[DFT (LDA)] CsH₂P (space group Cm): bulk modulus = 18 GPa
[DFT-PBEsol] Ba2MgCdAu4Zn2 (space group C222): bulk modulus = 61 GPa